Simulation summary

Formula	Symmetry	System	Method	Remark	Formation enthalpy [eV]
CsCaP	P4/nmm, tetragonal	neutral P vacancy, 48-atom cell, chemical potentials of the pure elements	hybrid DFT (HSE06)	doubtful: it includes the strain energy of another functional's geometry	4.05
Ca5Y3S8	R-3m, rhombohedral	neutral N at an interstitial site, 32-atom cell, chemical potentials of the pure elements	DFT (r2SCAN)	doubtful	0.56
TiMo6Al	C2/m, monoclinic	neutral O at an interstitial site, 24-atom cell, chemical potentials of the pure elements	DFT (PBEsol)	-	-1.68
SrZnC2N4	P21/m, monoclinic	neutral Sr vacancy, 32-atom cell, chemical potentials of the pure elements	DFT (LDA)	doubtful: it includes the strain energy of another functional's geometry	8.85